crystal, space group, system, functional, remark, result
SnNiAg2, #59, -, r²SCAN, doubtful: it includes the strain energy of another functional's geometry, energy of formation 0.10 eV per atom
CoFe3Li4O8, #166, -, vdW-DF-C09, -, density of states within about 0.4 eV of the Fermi level 0.663 states/eV per atom; spin polarisation near the Fermi level 0.58 %; largest spin moment on one atom 3.495 μB
AlSc2YN4, #5, ε_biax = -0.75% in the (100) plane, GGA-PBEsol, -, lattice constant a 6.325 Å; lattice constant b 12.54 Å; lattice constant c 5.496 Å; density 4.836 g/cm³; mean distance to the nearest neighbour 2.145 Å; shortest distance from Sc to its first shell of neighbours 2.125 Å
Cd2HgSeTe2, #44, -, PET-MAD-S 1.6+D3(BJ) (machine-learned potential), -, bulk modulus 43 GPa
In2TeS, #40, -, LDA, -, longest distance from In to its first shell of neighbours 4.181 Å
thallium monoselenide, #140, at the lattice parameters of TlTe, GGA-PBE, doubtful, density of states within about 0.4 eV of the Fermi level 0.375 states/eV per atom
CrWV2N2, #99, -, GGA-PBE, -, density 9.627 g/cm³; mean distance to the nearest neighbour 2.024 Å; lattice constant a 2.907 Å; lattice constant c 7.463 Å; mean distance from the V site to its 5 nearest neighbours 2.079 Å
TiNb2HfC4, #12, -, GGA-PBE, -, volume 11.4 Å³ per atom